Computed values

Compound & Space group & System & Theory & Remark & Result \\
\hline
Ba$_{2}$CaIn$_{2}$As$_{4}$ & No. 12 & - & HSE06 with spin–orbit coupling & - & number density of carriers of each sign without doping at 600 K 4e+16 cm⁻³; number density of carriers of each sign without doping at 900 K 9.6e+17 cm⁻³ \\
Mg$_{3}$FeSi$_{2}$O$_{8}$ & No. 26 & 300 K & r2SCAN+U & - & median phonon MFP for thermal transport 30 nm; median phonon group velocity (heat-carrying modes) 4.3 km/s; median phonon lifetime (heat-carrying modes) 6.6 ps \\
HgGaSbTe & No. 160 & n-type conduction & r2SCAN with spin–orbit coupling & The undoped crystal's own electrons and holes change the coefficient by 10 μV/K or more up to 10¹⁸ per cm³ at 300 K, up to 10¹⁹ at 600 K and up to 10¹⁹ at 900 K, and the second set's often at heavier doping and lower temperature too. Those values hang on the gap, and on giving electrons and holes the same relaxation time. r2SCAN can close a real gap. HSE06 gives these bands a gap of 0.01 eV & Seebeck coefficient (1e+18 cm⁻³ doping, 600 K) -86 μV K⁻¹; Seebeck coefficient (1e+19 cm⁻³ doping, 600 K) -133 μV K⁻¹; Seebeck coefficient (1e+20 cm⁻³ doping, 600 K) -107 μV K⁻¹ \\
B$_{6}$P & No. 166 & - & r2SCAN & - & electron polaron coupling constant α 0.046; electron polaron binding energy E$_{p}$ 2.9 meV; polaron-renormalized electron effective mass 0.37 m_e; average ħω_LO 62 meV \\